First-principles data

Compound	Symmetry	Method	Real permittivity ε′ at 633 nm	Absorptive part ε2 of the complex permittivity for 633 nm light
In5Pd2La4	P2/m, No. 10	r2SCAN meta-GGA	-4.8	16